formula & space group & case & functional & remark & electron band mass [mₑ] & lab value \\
\hline
monoclinic BaHfSb₂O₈ & C2/m, monoclinic & +1.5% (001) biaxial strain & LMBJ & doubtful & 0.68 & - \\
C4H10N4O2 & P-1 & at 4 GPa & rVV10 & doubtful: the cell isn't fully relaxed & 1.68 & - \\
monoclinic MgIn₂Se₂Te₂ & C2, monoclinic & -1.2% (001) biaxial strain & HSE & - & 0.18 & - \\
HgZnO2 & R-3m & -0.8% biaxial strain in the (10-10) plane & optB88-vdW & doubtful: a label or description may not fit the structure that was computed & 0.35 & - \\
tetragonal Sr₃TiPbO₇ & I4mm, tetragonal & - & GGA-PBEsol & - & 0.51 & - \\
trigonal Mg₂SiS₄ & P-3m1, trigonal & -1% [11-20] uniaxial strain & SCAN+rVV10 & - & 0.33 & - \\
orthorhombic Cs₂PdTe₂ & Immm, orthorhombic & - & vdW-DF & - & 0.65 & - \\
cubic calcium hexafluorotitanate (CaTiF₆) & Fm-3m, cubic & +1% (001) biaxial strain & GGA-PBEsol & doubtful & 4.52 & - \\
BaSrZrTiO6 & F-43m & +4.5% uniaxial strain along [001] & PBEsol+U & - & 0.61 & - \\
monoclinic hafnium trisulfide (HfS₃) & P2₁/m, monoclinic & -1.5% [100] uniaxial strain & TASK & - & 0.63 & - \\
hexagonal PbSnSeTe & P6₃mc, hexagonal & - & r2SCAN+rVV10 & - & 0.31 & - \\
AuScO2 & R-3m & - & HSE & - & 0.38 & - \\
tetragonal Na₂ZnSnSe₄ & I-42m, tetragonal & under an applied pressure of 2 GPa & GGA-PBEsol & doubtful & 0.40 & - \\
K2TaNbO6 & Cm & - & GGA-PBEsol & - & 0.50 & - \\
triclinic C₂₆H₁₂Se₈ & P-1, triclinic & fixed C₂₆H₁₂S₈ cell & PBEsol+D3(BJ) & doubtful & 3.15 & - \\
hexagonal YTeF & P6₃/mmc, hexagonal & - & EV93 & - & 0.46 & - \\
cubic perovskite rubidium tantalate & - & fixed KTaO₃ cell & r²SCAN & - & 0.41 & - \\
orthorhombic PbMg₃SeTe₃ & Pmm2, orthorhombic & - & HLE17 & - & 0.72 & - \\
rhombohedral ZnGeS₃ & R-3, rhombohedral & - & r²SCAN & - & 0.16 & - \\
monoclinic C₁₀H₁₀F₆BrN₂P & C2/m, monoclinic & - & LDA & - & 3.32 & - \\
tetragonal carbon diselenide (CSe₂) & P4₂/mnm, tetragonal & under an applied pressure of 2 GPa & HISS & - & 0.66 & - \\
triclinic scandium thiophosphate (ScPS₄) & P-1, triclinic & -2.25% (001) biaxial strain & rMS-RPBEl & - & 1.04 & - \\
beta-magnesium orthosilicate & - & +1.2% (001) biaxial strain & GGA-PBEsol & - & 0.38 & - \\
trigonal Ga₂Al₄Sb₃As₃ & P3m1, trigonal & - & r²SCAN & - & 0.15 & - \\
C3H12AlN & R3m & +3.6% biaxial strain in the (11-20) plane & r2SCAN+D3(BJ) & - & 1.49 & - \\
AgBC4N4 & P-43m & - & TASK & - & 2.84 & - \\
triclinic LuSeO₃F & P-1, triclinic & (001) in-plane biaxial strain of -1.5%, no out-of-plane cell relaxation & r²SCAN & doubtful & 1.97 & - \\
cubic Na₃TeF & Pm-3m, cubic & +0.5% (001) biaxial strain & PBEsol+D3(BJ) & - & 0.23 & - \\
tetragonal NaAgC₂ & P4₂/mmc, tetragonal & - & r²SCAN & - & 0.31 & - \\
trigonal MgZnSi₂O₆ & P3m1, trigonal & - & r²SCAN & - & 0.35 & - \\
rhombohedral Sr₂AuP & R3m, rhombohedral & - & HSE & - & 0.39 & - \\
alpha-cristobalite SiO2 & P41212 & - & HSE & - & 0.54 & SiO2 (amorphous): electron mass 0.5 m_e (film, tunnelling effective mass, thermally grown thin oxide, Fowler-Nordheim tunnelling) \\